Q: What does AM05 give for tetragonal Rb3RhO4 (I4/mmm)?
A: The magnetic moment is 0.25 μB per atom.

Q: What does DFT (r2SCAN) give for Ta2MnRu3 (P4/mmm)?
A: The magnetic moment is 0.77 μB per atom.

Task: estimate the DFT-LDA result for rhombohedral Mn3WO6 (R-3) (-1.5% uniaxial strain along [11-20]) (remark: not the ground state).
Answer: magnetic moment 1.50 μB per atom

Q: What does r2SCAN+SOC give for cubic Sr2FeZnO6 (Fm-3m) (at 9 GPa)?
A: The magnetic moment is 0.40 μB per atom.

Task: estimate the DFT-LDA result for tetragonal ZrMnGe (I4/mmm) (+1.5% uniaxial strain along [001]).
Answer: magnetic moment 0.42 μB per atom

Q: What does v2-sregTM give for trigonal Ba2CoZnO2S2 (P3m1) (+3.6% biaxial strain in the (0001) plane)?
A: The magnetic moment is 0.37 μB per atom.

Task: estimate the DFT (r2SCAN) result for triclinic Ba3Sr3Cr5O15 (P1).
Answer: magnetic moment 0.46 μB per atom

Q: What does DFT (PBEsol) give for orthorhombic Co3Ni3GeSi5 (Pmm2) (-1.5% biaxial strain in the (001) plane)?
A: The magnetic moment is 0.10 μB per atom.

Q: What does DFT-LDA give for cubic Cs2NaCrF6 (Fm-3m)?
A: The magnetic moment is 0.30 μB per atom.

Q: What does hybrid DFT (HSE06) give for trigonal TaTi5C4 (P3m1)?
A: The magnetic moment is 0.11 μB per atom.

Task: estimate the HISS result for tetragonal Nb2FeNi9 (P4/mmm) (on the lattice of Zr2FeNi9).
Answer: magnetic moment 0.59 μB per atom

Q: What does N12 give for tetragonal CoNi3Cu3 (I4mm)?
A: The magnetic moment is 0.39 μB per atom.